Simulation summary

Within r²SCAN-D4//ωB97X-D3(BJ), the gas-phase ligand exchange Ga(CH3)2F + Al(CH3)3 → Ga(CH3)3 + Al(CH3)2F (remark: not checked against measurements) is found to have a molar reaction enthalpy ΔrH at T = 298 K of -68.3 kJ/mol. Within r²SCAN on HSE06 geometries, the vacancy-yttrium pair (V_{O}–Y_{Hf}) in orthorhombic HfO2 (space group Pca21, no. 29) (charge +2, spin 1/2, on the O site with 3 Hf at a mean 2.10 Å, about C1 symmetry, nucleus: O with 2 Hf at 2.11 to 2.13 Å, 1 O at 2.30 Å and 1 Y at 2.34 Å, with the most spin) (remark: the electron may be partly the host's own) is found to have a ¹⁷O NQCC of -8.34 MHz and a N↑ − N↓ in the atom's Voronoi cell of 0.522 electrons. An O atom (bonded to 2 In and 2 Zn; 3.06 Å from the defect) at interstitial H (charge -1; as a hydroxyl; nearest metals Zn at 2.3 Å, Zn at 2.6 Å, In at 2.7 Å, In at 2.9 Å and In at 2.9 Å) in non-crystalline In–Ga–Zn oxide with [In]:[Ga]:[Zn] = 5:1:6 was studied in DFT (r2SCAN) (remark: not checked against measurements; a learned potential made the glass; it may ionize in a larger cell; metals trap two of the electrons, and in HSE06 such forms are almost never as stable as charge +1; includes a lasting rearrangement of the glass; without the cell's charged background, about 0.2 eV higher per unit of positive charge; with the core hole its sign may differ), where its O 1s BE shift (initial state only) vs. mean O BE of the defect-free film equals -0.20 eV and its initial-state chemical shift of the O 1s XPS binding energy from the same atom's defect-free value equals -0.05 eV. Within RPBE//rev-vdW-DF2, CH3CH(CH3)CH(CH3)CH3 adsorbed on the Al/Ru termination of RuAl(110) (remark: the same calculation in rev-vdW-DF2 missed its lab check) is found to have an adsorption energy (negative values indicate binding) of 0.24 eV and a formation energy relative to CH4(g) and H2(g) of 4.31 eV. The silicon-silicon pair (Si_{B}–Si_{B}) in c-BN (ground-state configuration in each charge state) was studied in hybrid DFT (HSE06) (remark: not checked against measurements), where its ΔEf (q = 0) at a hydrostatic volume change ΔV/V0 = -1.5% equals 553 meV, its ΔEf (q = 0) at a hydrostatic volume change ΔV/V0 = +1.5% equals -538 meV, its change in defect formation energy at -2% biaxial strain in the (001) plane, most favorable orientation, charge state 0 equals 1046 meV, its change in defect formation energy at +2% biaxial strain in the (001) plane, most favorable orientation, charge state 0 equals -1166 meV, its strain-induced shift in formation energy for the lowest-energy defect orientation, uniaxial stress along [110], -1% strain, q = 0 equals 198 meV and its strain-induced shift in formation energy for the lowest-energy defect orientation, uniaxial stress along [110], +1% strain, q = 0 equals -323 meV. Within r²SCAN-D4 on a saddle from the learned potential OrbMol-v2, the gas-phase ligand-exchange reaction PtF6 + SiCl4 → PtClF5 + SiCl3F (remark: not checked against measurements; DFT didn't confirm this saddle; strong spin-orbit coupling is left out) is found to have an electronic energy of the transition state for step 1 of 2 with respect to the separated reactants, triplet pathway of 4.0 kJ/mol. The reaction O-H* + SnBr4 → O-SnBr3* + HBr (first ligand exchange) on wurtzite-phase ZnO(0001) ALD starting surface with 5.6 bridging hydroxyls (OH) per nm² (in-plane supercell area 1.08 nm²) was studied in RPBE//r²SCAN+rVV10 (remark: r2SCAN+rVV10 missed its lab check on barriers; a higher saddle may lie on the way; the path ends above the lowest product, and the step's own rise may be far lower; the polar slab has an unscreened field; the saddle covers only a later part of the step; the saddle may be that of another motion), where its overall activation energy, largest rise from any state to a later one, with desorption included equals 2.17 eV. The zirconium-germanium pair (Zr_{Al}–Ge_{Al}) in alpha-Al2O3 (charge +1, spin 1/2, about C3 symmetry, nucleus: O with 2 Al at 1.82 to 1.83 Å and 1 Zr at 2.08 Å, 2.34 Å from the atom with the most spin, mean of 3 alike) was studied in PBEsol on HSE06 geometries (remark: this charge is never the stable one), where its Fermi contact hyperfine coupling a_iso of ¹⁷O equals -59.8 MHz, its ¹⁷O anisotropic HFCC A_aniso (A∥ = A_iso + 2A_aniso) equals -18.9 MHz and its N↑ − N↓ in the atom's Voronoi cell equals 0.121 electrons. Within r²SCAN+rVV10 on r²SCAN geometries, an extra Ir atom in H-free amorphous silicon oxycarbide with 9% C (charge q = -1, EF − E_VBM = Eg/2, mean of the per-cell minimum-energy sites) (remark: not checked against measurements; the glass is a bond-switching model; the glass settled further in some cells) is found to have an E_sol vs. bulk Ir of 3.90 eV and a solution energy referenced to the isolated Ir atom of -3.67 eV. Within r²SCAN+rVV10, the band of the antisymmetric B-H stretch of BH2 bonded to C and Si (one mode per cell) at the reacting site after the step BH3(g) → BH2* + H* (at the two atoms of one dimer (bare Si and bare C)) on bare silicon (001) surface with a 2×1 reconstruction (2.4 nm² per periodic cell) (remark: the product may have lower forms) is found to have a vibrational frequency in the harmonic approximation of 2605 1/cm, an anharmonic wavenumber estimated from a Morse potential of 2504 1/cm and a vibrational wavenumber in the harmonic approximation with hydrogen exchanged for deuterium of 1950 1/cm. Within harmonic transition-state theory on RPBE//rev-vdW-DF2, SiHCl3* → SiCl3* + H* over Si-terminated tetragonal MoSi2(112) in the presence of 2.4 (CH3)3CN per nm² (slab cell with a surface area of 1.65 nm²) (remark: the barrier may be too low, as DFT didn't follow the whole path; may be too fast, as any rise to the separated fragments isn't counted; the reactant is unbound in this method, so this means little) is found to have a log₁₀ of the forward rate constant kf (s⁻¹) at 200 °C of 2.9, a log₁₀ of the forward rate constant kf (s⁻¹) at 300 °C of 4.7 and a log₁₀ of the forward rate constant kf (s⁻¹) at 400 °C of 5.9. Within harmonic transition-state theory on r²SCAN+rVV10//rev-vdW-DF2, the reaction Ni(tmeda)(C2H5)Cl* + H* → Ni(tmeda)Cl* + C2H6* on Al-terminated Ni2Al3(10-11) (tmeda: tetramethylethylenediamine) (remark: the same calculation in rev-vdW-DF2 missed its lab check on barriers) is found to have a base-10 logarithm of the per-site reverse rate constant in s⁻¹ at 300 °C and unit coverages of -11.5. Within PBEsol on r²SCAN geometries, magnesium diffusion by exchange with a vacancy in cubic ZrN (space group Fm-3m, no. 225) (substitutional on the Zr site, paired with a Zr vacancy, chemical potentials limited by the elemental phases or spontaneous vacancy formation, competing compounds neglected) (remark: the same calculation in r2SCAN missed its lab check; diffusion in real samples may be far faster) is found to have an activation energy for diffusion including vacancy formation in the zirconium-rich limit of 7.19 eV and an activation energy for diffusion including vacancy formation in the nitrogen-rich limit of 4.22 eV. gaseous IrCp(NH3) (name: ammine(cyclopentadienyl)iridium) was studied in G0W0@ωB97X-D3(BJ)//ωB97X-D3(BJ) (remark: not checked against measurements), where its electron binding energy of occupied level 7, numbered downward from the highest with degenerate levels taken together equals 7.6 eV, its electron binding energy of occupied level 8, numbered downward from the highest with degenerate levels taken together equals 9.0 eV, its electron binding energy of occupied level 9, numbered downward from the highest with degenerate levels taken together equals 9.6 eV, its electron binding energy of occupied level 10, numbered downward from the highest with degenerate levels taken together equals 9.8 eV, its electron binding energy of occupied level 11, numbered downward from the highest with degenerate levels taken together equals 12.6 eV and its electron binding energy of occupied level 12, numbered downward from the highest with degenerate levels taken together equals 12.8 eV. Within hybrid DFT (HSE06), Ge on Si's site near the interface of pseudomorphic Si0.75Ge0.25 on Si(001) (Si side of interface 1, 2.0 Å in, site bound to 4 Si) (remark: one site in one model) is found to have a total spin magnetic moment (q = 0) of 0.00 μB, a shortest bond length of the Ge atom, to Si, charge state 0 of 2.392 angstrom and a q_IAO(Ge), charge state 0 of -0.09 e. Within DFT-PBEsol, the band of the rock of CH3 bonded to C (mixed with the C-C stretch of CH3 bonded to C; 2 modes per cell) at the reacting site before the step O-Ru(EtCp)* + N2H4 → O-Ru(NHNH2)* + EtCpH (earlier: Ru(EtCp)(dmpd) binds at O-H and loses dmpd as Hdmpd; dmpd = 2,4-dimethylpentadienyl) on hydroxylated (101) face of α-cristobalite SiO2 with 4.9 OH nm⁻² present as single silanols (1.6 nm² per periodic cell) (remark: not checked against measurements; another conformer than in r2SCAN+rVV10) is found to have a surface-normal component of the infrared intensity per cell of 2.0 km/mol. the gas-phase dissociation SbMe2(OiPr)⁺ → SbMe2⁺ + OiPr was studied in ωB97M-V//ωB97X-D3(BJ) (remark: not checked against measurements), where its ΔE of dissociation at 0 K equals 2.48 eV. Within B3LYP-D4/C-PCM, Si(GeH3)(OH)2-GeH3 (SiGe cluster model) + H2O at TS1 of aqueous Si-Ge bond cleavage (6 further explicit waters, in pure water, associative path; at this point: Si-O forms) is found to have a d(Si–Ge) for the bond to the leaving group of 2.451 angstrom, an absolute value of the imaginary frequency of 104 1/cm, a bond-forming Si–O distance of 2.276 angstrom and an entering group–reaction centre–leaving group angle of 179 deg. An In atom (bonded to 5 O and 1 H; to 6 O without the defect; 2.17 Å from the defect) at an O vacancy holding one H (charge +1; as H on metal; the missing O was bonded to 4 In; nearest metals In at 2.2 Å, In at 2.2 Å, In at 2.4 Å, In at 2.6 Å and In at 3.6 Å) in In-Ga-O in the amorphous phase (In:Ga at. ratio 2:1) was studied in DFT (r2SCAN) (remark: such values missed their lab check, which had only other elements; a learned potential made the glass), where its quadrupole coupling constant C_Q of ¹¹⁵In equals 261 MHz and its electric field gradient asymmetry parameter equals 0.66. a freestanding (001)-oriented monoclinic ZrO2 (P21/c) thin film with a thickness of 6 cation layers (2 × 1 lateral supercell, no passivation, La_Zr ×2 and V_O ×1 per 54 Å² cell, dopants in the outermost cation plane) was studied in r²SCAN on r²SCAN+rVV10 geometries (remark: not checked against measurements; includes a lasting rearrangement of the host), where its solution energy E_sol of La from hexagonal La2O3, with release of monoclinic ZrO2 equals -0.645 eV per La and its doping-induced shift of the dopant-side vacuum level relative to the far-side vacuum level equals -2.12 eV. Within hybrid DFT (HSE06), a •As≡Ga2Al dangling bond with an added Cl, near the Al2O3/GaAs(001) interface with As termination (in the GaAs layer, 1.0 Å from its lower arsenic-terminated (001) boundary with Al2O3 (interface 2)) (remark: one site in one model; shallow levels aren't counted; a lower structure may be missing; the passivant also bonds to other atoms) is found to have a lowest-energy charge state over the entire GaAs bandgap of 0.00 e. Within PBEsol on HSE06 geometries, a Ge dangling bond (backed by three Ge) with N in place of the Ge (charge 0; 1.2 Å into the Ge from the interface; nearest its centre are N at 0.0 Å, Ge at 1.9 Å and Ge at 1.9 Å) in a stack of Al2O3 on Ge(001) (remark: atoms' shifts narrowly missed their lab check; one small model of the interface) is found to have a defect-induced Ge 2p BE shift in the initial-state approximation (one atom, 3.7 Å from the defect center) of -0.01 eV, a defect-induced initial-state Ge 2p binding-energy shift averaged over 2 atoms 4.0 Å from the defect center (lower-valued of 2 site types at that distance) of 0.01 eV, a defect-induced chemical shift of the germanium 2p binding energy (initial state, one atom, higher-valued of 2 environments at 4.0 Å from the defect centre) of 0.08 eV, a defect-induced Ge 2p BE shift in the initial-state approximation (one atom, 4.1 Å from the defect center) of -0.01 eV, a defect-induced O 1s BE shift in the initial-state approximation (one atom, 4.1 Å from the defect center) of -0.06 eV and a defect-induced O 1s BE shift in the initial-state approximation (one atom, 4.2 Å from the defect center) of -0.05 eV. Within PBEsol on HSE06 geometries, interstitial H (charge +1; 1.5 Å into the amorphous SiO2 from the interface at the Si face (0001) of 4H-SiC; nearest its centre are H at 0.0 Å, C at 1.1 Å and H at 1.7 Å) in a stack of nitrogen-containing SiO2 on the ±(0001) surfaces of 4H-SiC (remark: atoms' shifts narrowly missed their lab check; one small model of the interface; includes a wider rearrangement of the stack; atoms move off their sites) is found to have a defect-induced Si 2p BE shift in the initial-state approximation (one atom, 3.2 Å from the defect center) of 1.34 eV, a defect-induced O 1s BE shift in the initial-state approximation (one atom, 3.2 Å from the defect center) of 0.20 eV, a defect-induced O 1s BE shift in the initial-state approximation (one atom, 3.6 Å from the defect center) of 0.28 eV, an initial-state O 1s core-electron binding energy shift (ΔCEBE) induced by the defect on one atom lying 3.7 Å from its centre, the 3rd of 3 classes at that radius from highest to lowest value of 0.24 eV, an initial-state O 1s core-electron binding energy shift (ΔCEBE) induced by the defect on one atom lying 3.7 Å from its centre, the 2nd of 3 classes at that radius from highest to lowest value of 0.33 eV and an initial-state contribution to the defect-induced O 1s binding-energy shift ΔEB of an individual atom 3.7 Å from the defect center (algebraically largest of 3 distinct shifts at that distance) of 0.39 eV. Within ωB97M-V/C-PCM//B3LYP-D4, the wet-chemical oxidation of the Si-C bond in a SiOCH low-k dielectric (Si(OSiH3)2(OH)-CH3 cluster) by aqueous H2SO5 (extra explicit H2O: 3, etchant: 1 M and preassociated, oxidation: multistep) (remark: this method missed its lab check) is found to have a relative Gibbs energy of the pre-reactive complex (25 °C, separated reactants as zero) of 19.4 kJ/mol, a G(TS1) − G(separated reactants) for Si–O bond formation with H transfer at 25 °C of 79.6 kJ/mol, a relative Gibbs energy of the intermediate adduct (25 °C, separated reactants taken as zero) of 78.4 kJ/mol and a Gibbs free energy of the product complex relative to the separated reactants at 25 °C of -322.2 kJ/mol. Within DFT (r2SCAN), W on Hf's site next to interstitial H in HfZrO4 (space group Pc) (polar orthorhombic phase, Hf and Zr in alternate (001) planes, charge 0, C1 symmetry, local vibrational mode: the 2nd highest of 3) is found to have a vibrational frequency in the harmonic approximation of 1279 1/cm and a harmonic LVM frequency ω after D-for-H substitution at the defect of 934 1/cm. Within RPBE//rev-vdW-DF2, the reaction Ti(N(CH3)2)2Cl2* → Ti(N(CH3)2)2Cl* + Cl* on Al-terminated Al3Ti(110) precovered with 17.1 Al per nm² (1.4 nm² cell) (remark: the reactant is unbound in this method, so this means little) is found to have an activation energy from the adsorbed reactant of 0.16 eV. A Hf atom (bonded to 6 O at 2.01 to 2.23 Å; 2.2 Å from the defect's centre; 4.0 Å into the monoclinic HfO2 from the interface) at an O vacancy (charge 0; 2.5 Å into the monoclinic HfO2 from the interface) in a stack of monoclinic HfO2(001) slab supported on non-crystalline SiO2 was studied in r²SCAN ΔSCF on HSE06 geometries (remark: atoms' shifts narrowly missed their lab check; one small model of the interface; the frozen core made Hf's shifts 21% too large in test molecules), where its Hf 4f core-level shift relative to the mean binding energy inside the defect-free monoclinic HfO2 equals -0.65 eV. The band of the symmetric Ru-N stretch of N bonded to two C and two Ru (mixed with the motion of the slab's own bonds; one mode per cell) at the reacting site after the step SiMe3* → SiMe2* + Me* (earlier: SiMe3(NMe2) dissociates at its bond to NMe2) on bare Ru(0001) (1.0 nm² cell) was studied in rev-vdW-DF2 (remark: such values missed their lab check in r2SCAN+rVV10; the product may have lower forms), where its vibrational frequency in the harmonic approximation equals 304 1/cm. Manganese substituting for tin in rutile SnO2 (charge -1, spin 2, about C2h symmetry, nucleus: Sn with 6 O at 2.01 to 2.09 Å, 3.16 Å from the atom with the most spin, mean of 2 alike) was studied in PBEsol on HSE06 geometries (remark: the isotropic part lacks core polarization), where its a_iso(¹¹⁹Sn) equals -72.6 MHz and its anisotropic ¹¹⁹Sn hyperfine coupling constant b (A∥ = a + 2b) equals -1.59 MHz. The gallium-chlorine pair (Ga_{Si}–Cl_{C}) in 4H-SiC (4H polytype, charge +1, spin 1/2, on the hexagonal site of C and the hexagonal site of Si, about Cs symmetry, nucleus: Si with 4 C at 1.89 to 1.91 Å and 1 Si at 2.63 Å, 2.63 Å from the atom with the most spin) was studied in PBEsol on HSE06 geometries (remark: the isotropic part lacks core polarization), where its isotropic ²⁹Si hyperfine parameter A_iso equals 2.80 MHz and its anisotropic part b of the silicon-29 hyperfine interaction (where A∥ = a + 2b) equals -1.34 MHz. the product complex of the gas-phase silylation Cu(iPr-amd) + SiHCl3 → Cu(SiCl3) + HiPr-amd (singlet; HiPr-amd: N,N'-diisopropylacetamidine, iPr-amd: N,N'-diisopropylacetamidinate) was studied in ωB97X-D3(BJ), where its Cu-N internuclear distance for the bond broken in going from reactants to products equals 1.96 angstrom, its Cu–N Mayer BO (bond cleaved in the reaction) equals 0.55, its H-Si internuclear distance for the bond broken in going from reactants to products equals 5.93 angstrom, its H–Si Mayer BO (bond cleaved in the reaction) equals 0.00, its Cu–Si separation for the bond created by the reaction equals 2.23 angstrom and its MBO(Cu–Si) for the bond formed during the reaction equals 0.98. solid Hf2(thd)2(OiPr)6 (molecular crystal, space group P-1, 1 formula unit per primitive cell, one ordered component of a disordered crystal) was studied in r²SCAN+rVV10//rev-vdW-DF2 (remark: the same calculation in rev-vdW-DF2 missed its lab check on differences between like compounds; melting and decomposition are ignored; a very soft mode may overstate the entropy and pressure), where its log10 of the vapor pressure in Pa at 25 °C equals -14.1, its log10 of the vapor pressure in Pa at 200 °C equals -0.9, its log10 of the vapor pressure in Pa at 250 °C equals 1.2, its log10 of the vapor pressure in Pa at 300 °C equals 3.0 and its solid–vapour equilibrium temperature at 1 Torr equals 547 K.